{"compound": "ZrCuSn", "space_group": "P6_3mc, #186", "system": "+1.5% (0001) biaxial strain", "method": "DFT-LDA", "lowest optical phonon at the zone centre (negative if imaginary) [cm⁻¹]": 95.62}